Simulation summary

LaZrTe3 (C2/m) by PET-MAD-S 1.6 (machine-learned potential) => bulk elastic modulus 48 GPa
Rh6In3B2Sn2 (P-62m), neutral tin monovacancy, 26-atom cell by HSEsol => electronic DOS in a window of about ±0.4 eV centered on the Fermi energy 0.325 states/eV per atom
Pd8Au (I4/mmm), neutral gold-on-palladium antisite (next to 2 Au and 10 Pd), 27-atom cell, Au-rich by r²SCAN+SOC (remark: doubtful: it includes the strain energy of another functional's geometry) => E_form -0.2 eV
Rb3HCl2 (P-3m1) by HSE06 => computed smallest valence-to-conduction band gap at the same k-point 4.807 eV
Ga2Al2P3As(11-20) surface (P3m1), 5.8 Å film by r²SCAN => computed smallest valence-to-conduction band gap at the same k-point 1.438 eV
Ag6GaSn (P4/mmm) by r²SCAN => cell length a 4.178 angstrom, unit-cell parameter c 8.195 angstrom
CsAgAu2Se2 (C2/m), neutral selenium-on-silver antisite, 36-atom cell, from the pure elements by HSE06 (remark: doubtful: it includes the strain energy of another functional's geometry) => E_form 1.8 eV
WCo(10-10) surface (R-3m), 4.6 Å film by PBEsol => computed band-gap energy 0.0 eV
HfCo6As4 (P-6m2), phosphorus dopant on an arsenic site (9-fold site), 1 in 12 by PBEsol+DMFT => largest paramagnetic-state d-shell local moment at long times 0.222 Bohr magnetons, largest instantaneous d-electron local moment 1.395 Bohr magnetons
YbPdCu4 (F-43m), Ca substituting for Yb, 1 in 4 by PBEsol (remark: doubtful: the average over energy may be far from the value at the Fermi level itself, and can even change the other way) => electronic DOS in a window of about ±0.4 eV centered on the Fermi energy 1.756 states/eV per atom
Mg2Pb3S4Se (R-3m) by PET-MAD-S 1.6 (machine-learned potential) => softest optical mode frequency at q = 0 (negative if unstable) 34.33 cm⁻¹
Y6Ru5Ag(001) surface (Immm), 7.2 Å film by PBEsol => work function φ 3.8 eV
YInSnBr6(11-20) surface (P312), 11.1 Å film by PET-OMAD-S (machine-learned potential) => γ_surf 0.2 J/m^2
TaNi7 (P-6m2), copper dopant on a nickel site (site 1 of 3), 1 in 21 by HSE06 => electronic DOS in a window of about ±0.4 eV centered on the Fermi energy 0.555 states/eV per atom
Ga6Te4SeS (Cm), 2D slab, 2 layers by rVV10 => harmonic mean of the directional hole effective masses 1.801 m_e
FrTl3I4 (Cmmm), neutral Tl vacancy (site 1 of 2), 32-atom cell by HSE12 => computed max. energy gap near EF 3.110 eV, computed energy gap between occupied and unoccupied states 0.000 eV, net spin magnetic moment per cell 1 Bohr magnetons, largest local spin magnetic moment μ_spin 0.113 Bohr magnetons
Ge4SSe3 (Cmc21), 2D slab, 1 layer by r²SCAN+rVV10 (remark: doubtful: it relaxed to a cell whose proportions differ from the given one's by over 8%) => formation energy from the elements -0.1 eV atom⁻¹
Co3Ni5 (Cmmm) by mTASK => electronic DOS in a window of about ±0.4 eV centered on the Fermi energy 0.799 states/eV per atom, spin polarization near the Fermi level -69.72 %, largest local spin magnetic moment μ_spin 2.127 Bohr magnetons
Sc3ZrSb2 (P-4m2), neutral scandium-on-zirconium antisite, 24-atom cell by MVS => electronic DOS in a window of about ±0.4 eV centered on the Fermi energy 0.749 states/eV per atom
MnCo2Se6 (C2/m), 2D slab, 1 layer by HISS (remark: doubtful: the cells may be in different spin or electronic states, so their differences needn't come from the stated change) => magnetization M 0.3 μB/atom
MgCrFe2B4 (Pmmm) by PBEsol => electronic DOS in a window of about ±0.4 eV centered on the Fermi energy 0.485 states/eV per atom, spin polarization near the Fermi level -0.22 %, largest local spin magnetic moment μ_spin 1.033 Bohr magnetons
CaNi4Ga8 (C2/m), Pt substituting for Ni, 1 in 8 by HSE06 => electronic DOS in a window of about ±0.4 eV centered on the Fermi energy 0.266 states/eV per atom
Hf5Zn(110) surface (P4/mmm), 6.7 Å film by r²SCAN => work function φ 4.1 eV
nickel(III) fluoride (NiF3) (R-3), (11-20) face, 12.0 Å film by HSE06 (remark: doubtful: the result may owe much to the strain of another method's geometry) => computed band-gap energy 1.1 eV
chromium diarsenide (CrAs2) (Cmc21), (100) face, 9.1 Å film by PBEsol (remark: doubtful) => γ_surf 1.6 J/m^2
Y6ZnTe3S2 (C2/m), P substituting for S, 1 in 6 by LDA (remark: doubtful: it includes the strain energy of another functional's geometry) => ΔE_sub 0.9 eV
MgGaAlSe2STe (P1) by PBEsol+D3(BJ) (remark: doubtful) => electron band mass 0.24 m_e
Rb2NiBr5(100) surface (I4mm), 14.9 Å film by r²SCAN => conduction band minimum below the vacuum level 5.8 eV
BiAlO3(001) surface (Pcca), 19.6 Å film by LDA => computed smallest valence-to-conduction band gap at the same k-point 2.080 eV
BaCaZn2Ga2 (P-3m1) by PBEsol => electronic DOS in a window of about ±0.4 eV centered on the Fermi energy 0.519 states/eV per atom
InGa3N2Sb2 (R3m), neutral antimony-on-indium antisite, 32-atom cell, from the pure elements by PBEsol => E_form 1.4 eV
CuAgIn2Sn2Se8 (Imm2) by PET-OMAD-S (machine-learned potential) => volume per atom 25 Å^3/atom